Crystal, Space group, Functional, Shear modulus of elasticity [GPa], Young's modulus E [GPa], Poisson's ratio, Crystallographic density Dx [g/cc], Hydrostatic bulk modulus [GPa], Universal anisotropic index, measured
rhombohedral Al₃Co₂Fe₃, R3m, r2SCAN meta-GGA, 84.4, 216, 0.28, 6.58, 164, 2.8, -
orthorhombic BaCrF₅, P2₁2₁2₁, r²SCAN+U, 26.1, 66.6, 0.28, 4.83, 46.9, 0.86, -
CeCr4Al8, I4/mmm, r2SCAN meta-GGA, 83.8, 192, 0.14, 4.34, 89.2, 0.08, -
Co2AsP, P21/m, r2SCAN meta-GGA, 98.0, 248, 0.27, 7.56, 176, 0.21, -
Nb4AgGaC2, P-6m2, r2SCAN meta-GGA, 78.7, 206, 0.31, 8.02, 176, 0.17, -
tetragonal CaLaPt, P4/mmm, r2SCAN meta-GGA, 20.8, 54.9, 0.32, 6.22, 50.4, 0.95, -
monoclinic C₈H₁₅Cl₃HgN₂, Cc, r²SCAN+rVV10, 3.8, 10.3, 0.35, 2.34, 10.9, 3.4, -
delta-Ho₂S₃, -, r2SCAN meta-GGA, 35.5, 91.8, 0.29, 6.05, 74.0, 0.21, density 6.07 g/cm³ (monoclinic)
hexagonal AlCa₂Cu₃, P6₃/mmc, r2SCAN meta-GGA, 35.1, 89.5, 0.27, 4.57, 66.0, 0.06, -
orthorhombic AgBa₂MgZn₂, Ibam, r2SCAN meta-GGA, 9.2, 24.4, 0.33, 4.96, 23.9, 2.0, -
tetragonal Ba₄In₅La, P4/mmm, r2SCAN meta-GGA, 15.7, 39.7, 0.26, 5.63, 27.7, 1.8, -
monoclinic C₉Zr₁₀, C2/c, r2SCAN meta-GGA, 158, 377, 0.20, 6.46, 207, 0.01, -
monoclinic Ca₂O₆ScZr, P2₁/c, r2SCAN meta-GGA, 58.9, 156, 0.32, 4.06, 146, 0.30, -
orthorhombic CsDyTe₃Zn, Cmcm, r²SCAN+rVV10, 15.0, 37.0, 0.23, 5.81, 21.9, 1.2, "density 5.803 g/cm³ (orthorhombic, 153 K, calculated from X-ray cell)"
monoclinic Al₅CuTe₈, C2, r²SCAN+rVV10, 22.6, 56.5, 0.25, 4.80, 37.9, 0.75, -
monoclinic C₁₃H₁₂N₄O, P2₁, r²SCAN+rVV10, 3.8, 10.4, 0.36, 1.43, 11.1, 2.2, -